Relaxed structures from a DFT study of Co on C's site at the 30° Shockley partial in C (Fd-3m)

They can include metastable forms and reference structures, such as a clean host or a free molecule. Learned potentials proposed many of the starting structures, and made any amorphous part.

The defect in the dipole's cell (C575Co, net moment 1 μB), relaxed in r2SCAN:
576
Lattice="13.4648 -12.3769 0.6472 12.7765 12.3769 -0.4994 0 0 10.0687" pbc="T T T"
C 7.854 5.918 -0.178
C 10.813 3.852 -0.057
C 16.623 4.381 -0.074
C 12.256 5.909 -0.055
C 16.611 5.912 -0.085
C 9.325 6.433 -0.111
C 13.71 6.422 -0.05
C 18.056 6.431 -0.126
C 9.335 7.989 -0.097
C 9.403 1.783 -0.024
C 13.778 1.8 0.012
C 10.849 2.31 -0.017
C 15.215 2.32 -0.01
C 15.183 3.859 -0.043
C 12.267 4.368 -0.045
C 13.718 7.961 -0.036
C 10.814 8.488 -0.047
C 15.169 8.471 -0.044
C 10.853 10.028 -0.002
C 15.192 10.01 -0.009
C 12.329 10.548 0.025
C 8.117 -0.291 0.133
C 12.4 -0.261 0.085
C 9.509 0.238 0.076
C 13.834 0.256 0.066
C 8.142 -1.852 0.206
C 6.736 -3.94 0.313
C 6.734 -2.454 0.303
C 19.833 -2.295 0.339
C 5.28 -4.429 0.376
C 19.839 -3.85 0.37
C 3.851 -1.859 0.468
C 21.322 -1.817 0.5
C 21.337 -0.317 0.489
C 3.885 -0.281 0.559
C 2.505 0.251 0.622
C 2.628 1.815 0.742
C 25.886 -0.26 0.751
C 24.465 0.268 0.79
C 4.129 2.317 0.804
C 4.16 3.863 0.863
C 21.677 2.402 0.988
C 21.682 3.925 1.001
C 5.643 4.358 0.977
C 7.118 6.445 1.043
C 20.288 0.394 1.119
C 20.257 1.885 1.071
C 8.607 3.843 1.138
C 18.794 4.401 1.115
C 18.785 5.926 1.111
C 6.026 -0.436 1.201
C 7.183 1.745 1.154
C 15.956 1.808 1.25
C 8.639 2.295 1.186
C 17.385 2.336 1.204
C 13.004 3.854 1.224
C 17.356 3.873 1.173
C 10.069 4.366 1.177
C 14.451 4.37 1.214
C 10.06 5.915 1.165
C 14.438 5.908 1.204
C 11.525 6.426 1.197
C 15.885 6.421 1.185
C 11.535 7.971 1.214
C 15.889 7.954 1.194
C 12.999 8.481 1.232
C 14.583 -0.257 1.333
C 18.947 -0.219 1.32
C 11.66 0.252 1.333
C 16.017 0.265 1.306
C 11.595 1.795 1.266
C 13.038 2.313 1.258
C 13.032 10.025 1.273
C 14.491 10.538 1.277
C 11.746 -10.539 1.387
C 13.204 -10.025 1.387
C 13.239 -8.482 1.43
C 14.701 -7.974 1.447
C 13.235 -3.858 1.441
C 13.202 -2.317 1.407
C 10.288 -1.814 1.418
C 14.645 -1.8 1.399
C 10.228 -0.271 1.36
C 7.347 0.203 1.351
C 10.352 -7.953 1.471
C 10.355 -6.422 1.481
C 14.712 -6.429 1.465
C 11.802 -5.91 1.461
C 16.176 -5.92 1.496
C 11.789 -4.373 1.451
C 16.167 -4.371 1.486
C 8.886 -3.881 1.497
C 17.63 -3.852 1.524
C 8.861 -2.344 1.465
C 17.603 -2.302 1.477
C 19.067 -1.761 1.507
C 19.115 -6.453 1.619
C 7.456 -5.935 1.562
C 7.45 -4.415 1.557
C 6.008 -1.908 1.55
C 20.586 -4.364 1.684
C 4.557 -3.916 1.657
C 4.572 -2.393 1.671
C 22.063 -3.85 1.795
C 22.089 -2.275 1.835
C 4.737 0.214 1.793
C 23.616 -1.804 1.905
C 1.783 -0.27 1.862
C 0.365 0.261 1.896
C 23.786 -0.268 2.01
Co 22.017 0.172 2.125
C 4.864 1.765 2.058
C 22.378 1.96 2.23
C 6.385 2.247 2.303
C 6.384 3.823 2.285
C 20.96 4.421 2.296
C 7.855 5.92 2.339
C 19.524 2.389 2.369
C 19.515 3.906 2.357
C 7.858 4.355 2.355
C 16.626 4.379 2.442
C 16.613 5.912 2.431
C 9.324 6.435 2.403
C 18.058 6.43 2.389
C 9.334 7.993 2.421
C 18.156 0.286 2.532
C 9.394 1.782 2.495
C 13.781 1.8 2.528
C 18.111 1.834 2.462
C 10.846 2.308 2.5
C 15.218 2.318 2.505
C 10.812 3.851 2.459
C 15.185 3.858 2.473
C 12.267 4.367 2.471
C 12.256 5.91 2.461
C 13.711 6.422 2.466
C 13.719 7.963 2.479
C 10.811 8.492 2.471
C 15.174 8.473 2.471
C 10.846 10.036 2.52
C 15.205 10.015 2.505
C 12.322 10.55 2.549
C 13.911 -10.549 2.63
C 12.407 -0.261 2.6
C 16.747 -0.245 2.582
C 9.47 0.24 2.606
C 13.841 0.257 2.58
C 11.042 -9.998 2.68
C 15.385 -10.035 2.655
C 11.075 -8.461 2.712
C 15.423 -8.492 2.706
C 12.523 -7.959 2.701
C 12.53 -6.421 2.715
C 13.983 -5.912 2.719
C 9.617 -4.386 2.743
C 13.971 -4.371 2.71
C 11.057 -3.863 2.711
C 15.425 -3.857 2.722
C 11.026 -2.324 2.678
C 15.39 -2.315 2.682
C 8.119 -1.834 2.728
C 12.462 -1.804 2.654
C 16.837 -1.79 2.687
C 8.025 -0.3 2.661
C 16.898 -7.989 2.755
C 8.182 -6.437 2.797
C 16.909 -6.438 2.774
C 9.628 -5.917 2.754
C 18.38 -5.927 2.84
C 18.376 -4.365 2.825
C 6.716 -3.898 2.833
C 6.701 -2.353 2.824
C 5.277 -4.42 2.892
C 19.848 -3.837 2.896
C 19.84 -2.27 2.883
C 3.885 -1.859 2.981
C 3.99 -0.301 3.063
C 2.551 0.246 3.121
C 21.342 -1.77 3.161
C 25.869 -0.259 3.289
C 24.441 0.273 3.314
C 2.64 1.811 3.252
C 4.134 2.309 3.316
C 4.163 3.86 3.377
C 21.668 2.416 3.526
C 21.677 3.932 3.542
C 5.644 4.356 3.492
C 20.207 0.432 3.607
C 20.243 1.905 3.624
C 18.79 4.405 3.638
C 18.784 5.928 3.629
C 7.119 6.444 3.561
C 21.369 -0.28 3.677
C 7.161 1.738 3.681
C 8.632 2.289 3.705
C 17.379 2.337 3.727
C 8.603 3.84 3.655
C 13.004 3.854 3.739
C 17.354 3.875 3.693
C 10.069 4.364 3.693
C 14.451 4.369 3.73
C 10.06 5.913 3.681
C 14.438 5.907 3.72
C 11.525 6.425 3.712
C 15.884 6.42 3.701
C 11.536 7.969 3.729
C 15.887 7.952 3.711
C 13.001 8.48 3.747
C 18.908 -0.208 3.808
C 11.663 0.252 3.842
C 16.008 0.265 3.83
C 11.597 1.795 3.781
C 15.951 1.809 3.771
C 13.039 2.313 3.773
C 13.036 10.023 3.787
C 14.495 10.537 3.789
C 11.743 -10.537 3.906
C 13.202 -10.025 3.906
C 13.238 -8.481 3.949
C 13.201 -2.317 3.925
C 10.29 -1.814 3.929
C 14.643 -1.8 3.918
C 10.236 -0.27 3.867
C 14.578 -0.257 3.855
C 7.271 0.202 3.935
C 10.351 -7.95 3.994
C 14.701 -7.973 3.965
C 10.354 -6.421 4.002
C 14.712 -6.429 3.983
C 11.801 -5.909 3.98
C 16.176 -5.919 4.014
C 11.789 -4.372 3.97
C 16.166 -4.371 4.004
C 8.887 -3.881 4.008
C 13.234 -3.858 3.959
C 17.629 -3.849 4.043
C 8.863 -2.344 3.976
C 17.596 -2.3 3.997
C 19.052 -1.749 4.028
C 19.117 -6.454 4.135
C 7.456 -5.934 4.071
C 7.45 -4.415 4.063
C 20.591 -4.366 4.205
C 4.553 -3.92 4.178
C 4.562 -2.4 4.207
C 5.983 -1.905 4.16
C 22.075 -3.871 4.32
C 22.109 -2.327 4.394
C 23.599 -1.813 4.438
C 1.796 -0.271 4.367
C 4.659 0.219 4.376
C 0.378 0.26 4.403
C 5.97 -0.433 4.523
C 23.697 -0.247 4.573
C 4.843 1.774 4.587
C 22.275 0.308 4.712
C 22.359 1.868 4.743
C 6.378 2.258 4.823
C 6.381 3.826 4.803
C 20.956 4.432 4.821
C 19.52 2.389 4.909
C 19.512 3.915 4.885
C 7.857 4.354 4.872
C 7.856 5.916 4.856
C 16.61 5.913 4.947
C 9.328 6.427 4.921
C 18.055 6.432 4.906
C 9.342 7.977 4.94
C 9.403 1.783 5.01
C 13.777 1.8 5.045
C 18.108 1.838 4.987
C 10.849 2.31 5.016
C 15.213 2.32 5.023
C 10.814 3.852 4.975
C 15.182 3.86 4.99
C 12.268 4.367 4.988
C 16.621 4.382 4.959
C 12.256 5.909 4.978
C 13.711 6.421 4.983
C 13.718 7.961 4.997
C 10.817 8.485 4.988
C 15.169 8.47 4.988
C 10.857 10.03 5.037
C 15.193 10.01 5.024
C 13.918 -10.549 5.144
C 12.4 -0.261 5.118
C 16.751 -0.244 5.107
C 9.509 0.238 5.11
C 13.833 0.257 5.099
C 18.174 0.295 5.065
C 12.331 10.545 5.062
C 11.039 -10.015 5.199
C 15.389 -10.037 5.169
C 11.066 -8.473 5.231
C 15.425 -8.493 5.221
C 12.52 -7.965 5.219
C 12.527 -6.425 5.233
C 13.982 -5.913 5.236
C 13.97 -4.372 5.227
C 11.055 -3.862 5.228
C 15.424 -3.857 5.239
C 11.023 -2.323 5.195
C 15.388 -2.314 5.2
C 8.142 -1.852 5.24
C 12.459 -1.804 5.172
C 16.835 -1.789 5.208
C 8.117 -0.291 5.167
C 16.899 -7.991 5.27
C 8.179 -6.426 5.318
C 16.91 -6.438 5.29
C 9.626 -5.912 5.273
C 9.615 -4.382 5.261
C 18.378 -4.363 5.342
C 6.735 -3.94 5.346
C 6.734 -2.454 5.337
C 18.381 -5.927 5.357
C 5.279 -4.429 5.407
C 19.852 -3.832 5.412
C 19.85 -2.255 5.4
C 3.851 -1.86 5.5
C 3.886 -0.282 5.592
C 21.384 -1.778 5.655
C 2.506 0.25 5.655
C 25.885 -0.263 5.793
C 24.471 0.266 5.83
C 2.629 1.815 5.775
C 4.13 2.316 5.838
C 4.161 3.862 5.897
C 21.533 -0.211 5.956
C 21.669 2.401 6.04
C 5.643 4.357 6.011
C 21.681 3.923 6.051
C 18.779 5.939 6.146
C 7.12 6.441 6.076
C 6.026 -0.436 6.234
C 7.183 1.745 6.188
C 20.229 1.918 6.161
C 8.639 2.294 6.22
C 17.371 2.344 6.244
C 8.607 3.841 6.171
C 17.348 3.882 6.21
C 10.071 4.363 6.211
C 14.45 4.37 6.248
C 18.783 4.425 6.154
C 10.063 5.909 6.199
C 14.438 5.908 6.238
C 11.527 6.422 6.23
C 15.885 6.422 6.219
C 11.539 7.966 6.247
C 15.888 7.954 6.227
C 16 0.267 6.347
C 11.595 1.795 6.3
C 15.945 1.812 6.287
C 13.037 2.313 6.292
C 13.004 3.854 6.258
C 13.002 8.478 6.266
C 13.036 10.021 6.308
C 14.494 10.536 6.311
C 11.755 -10.54 6.421
C 13.21 -10.026 6.421
C 13.2 -2.317 6.443
C 14.641 -1.8 6.435
C 10.228 -0.27 6.394
C 14.574 -0.256 6.371
C 18.891 -0.208 6.354
C 7.347 0.203 6.385
C 11.659 0.252 6.368
C 13.241 -8.483 6.465
C 10.351 -7.953 6.509
C 14.703 -7.974 6.481
C 10.354 -6.422 6.517
C 14.712 -6.43 6.5
C 11.801 -5.91 6.496
C 16.176 -5.92 6.53
C 11.788 -4.373 6.486
C 16.166 -4.372 6.52
C 8.886 -3.878 6.532
C 13.234 -3.858 6.476
C 8.861 -2.342 6.499
C 17.595 -2.302 6.513
C 10.289 -1.813 6.452
C 19.053 -1.753 6.547
C 20.218 0.439 6.503
C 7.454 -5.928 6.599
C 7.449 -4.411 6.593
C 17.629 -3.851 6.559
C 6.009 -1.908 6.584
C 19.117 -6.454 6.652
C 20.594 -4.37 6.717
C 4.556 -3.915 6.691
C 4.572 -2.392 6.705
C 22.08 -3.879 6.829
C 4.738 0.213 6.827
C 22.115 -2.334 6.888
C 23.618 -1.824 6.95
C 1.787 -0.272 6.895
C 0.372 0.258 6.93
C 23.752 -0.257 7.068
C 22.373 0.277 7.133
C 4.865 1.765 7.092
C 22.395 1.862 7.235
C 6.385 2.246 7.337
C 6.384 3.821 7.319
C 20.959 4.432 7.331
C 19.506 2.456 7.403
C 19.502 3.944 7.394
C 7.858 4.352 7.389
C 7.856 5.914 7.372
C 9.328 6.424 7.437
C 18.055 6.438 7.426
C 9.394 1.782 7.53
C 18.097 1.851 7.499
C 10.846 2.308 7.535
C 15.213 2.321 7.542
C 10.812 3.851 7.494
C 15.182 3.861 7.509
C 12.267 4.367 7.506
C 16.621 4.384 7.478
C 12.256 5.908 7.496
C 16.61 5.916 7.467
C 13.712 6.422 7.501
C 9.341 7.971 7.453
C 13.721 7.962 7.514
C 10.816 8.482 7.505
C 15.175 8.473 7.506
C 15.206 10.014 7.54
C 12.405 -0.26 7.636
C 16.729 -0.243 7.626
C 9.469 0.241 7.641
C 13.837 0.257 7.617
C 18.124 0.286 7.572
C 13.778 1.801 7.564
C 10.855 10.026 7.555
C 12.328 10.543 7.582
C 13.916 -10.55 7.664
C 11.053 -10.012 7.708
C 15.387 -10.036 7.689
C 11.073 -8.472 7.745
C 15.424 -8.493 7.74
C 12.522 -7.964 7.734
C 12.529 -6.424 7.75
C 13.97 -4.372 7.744
C 11.057 -3.862 7.745
C 11.026 -2.323 7.713
C 15.387 -2.315 7.717
C 12.461 -1.804 7.69
C 16.832 -1.79 7.724
C 8.025 -0.3 7.695
C 16.898 -7.99 7.789
C 8.183 -6.43 7.832
C 16.91 -6.438 7.807
C 9.628 -5.913 7.789
C 13.982 -5.913 7.753
C 9.618 -4.383 7.778
C 15.423 -3.858 7.756
C 8.119 -1.833 7.762
C 18.381 -5.928 7.873
C 5.276 -4.416 7.927
C 18.378 -4.365 7.856
C 6.715 -3.895 7.869
C 19.855 -3.839 7.923
C 6.701 -2.351 7.859
C 19.857 -2.269 7.901
C 3.886 -1.859 8.016
C 21.401 -1.79 8.121
C 3.991 -0.302 8.097
C 2.554 0.245 8.155
C 20.279 0.431 8.196
C 25.878 -0.264 8.318
C 21.607 -0.224 8.307
C 2.641 1.81 8.287
C 24.464 0.262 8.352
C 4.134 2.308 8.35
C 4.163 3.859 8.411
C 21.683 2.4 8.528
C 5.644 4.355 8.526
C 20.261 1.907 8.573
C 21.688 3.921 8.557
C 7.118 6.439 8.592
C 7.161 1.738 8.716
C 8.632 2.289 8.74
C 8.603 3.839 8.69
C 17.351 3.88 8.729
C 10.069 4.363 8.73
C 18.786 4.42 8.673
C 10.06 5.912 8.718
C 18.781 5.937 8.666
C 11.526 6.423 8.749
C 15.884 6.422 8.738
C 15.887 7.953 8.748
C 18.973 -0.209 8.796
C 11.596 1.796 8.816
C 15.949 1.811 8.807
C 13.038 2.314 8.81
C 17.376 2.342 8.761
C 13.004 3.854 8.776
C 14.45 4.37 8.766
C 14.437 5.908 8.756
C 11.537 7.966 8.765
C 13.002 8.478 8.783
C 13.038 10.021 8.822
C 14.497 10.537 8.824
C 11.753 -10.543 8.939
C 13.208 -10.027 8.939
C 10.235 -0.269 8.903
C 14.576 -0.256 8.894
C 11.663 0.252 8.877
C 16.005 0.266 8.868
C 13.24 -8.483 8.982
C 10.354 -7.953 9.022
C 14.702 -7.973 8.999
C 10.356 -6.422 9.033
C 14.712 -6.429 9.017
C 11.802 -5.91 9.013
C 16.176 -5.919 9.047
C 11.789 -4.373 9.004
C 16.167 -4.371 9.036
C 8.887 -3.879 9.042
C 13.235 -3.858 8.994
C 8.863 -2.343 9.011
C 13.2 -2.317 8.961
C 17.603 -2.298 9.023
C 10.29 -1.814 8.964
C 14.643 -1.8 8.953
C 19.072 -1.754 9.045
C 7.271 0.202 8.97
C 7.455 -5.93 9.105
C 7.45 -4.412 9.098
C 17.631 -3.85 9.074
C 19.116 -6.457 9.168
C 20.589 -4.376 9.232
C 4.552 -3.919 9.215
C 4.562 -2.399 9.243
C 5.983 -1.904 9.195
C 22.074 -3.883 9.336
C 22.1 -2.35 9.377
C 1.799 -0.272 9.4
C 4.659 0.219 9.411
C 0.383 0.258 9.434
C 23.601 -1.825 9.466
C 5.97 -0.433 9.559
C 23.708 -0.259 9.584
C 22.285 0.281 9.589
C 4.843 1.774 9.622
C 22.367 1.85 9.744
C 6.381 3.826 9.838
C 20.962 4.426 9.841
C 6.378 2.259 9.858
C 19.539 2.369 9.899
C 19.522 3.903 9.898
C 7.857 4.355 9.908
C 18.125 1.832 10.008
C 16.774 -0.245 10.13
C 18.218 0.295 10.073
C 13.918 -10.55 10.178
C 11.041 -10.022 10.223
C 15.389 -10.037 10.204
C 11.024 -2.323 10.23
C 15.394 -2.313 10.233
C 12.459 -1.804 10.207
C 16.847 -1.788 10.237
C 11.067 -8.477 10.261
C 15.424 -8.494 10.255
C 12.52 -7.966 10.251
C 16.898 -7.992 10.305
C 8.181 -6.429 10.346
C 12.528 -6.425 10.266
C 16.909 -6.44 10.324
C 9.627 -5.914 10.305
C 13.983 -5.914 10.27
C 9.615 -4.383 10.294
C 13.972 -4.371 10.261
C 11.056 -3.862 10.262
C 15.427 -3.857 10.273
C 18.377 -5.931 10.39
C 18.373 -4.373 10.373
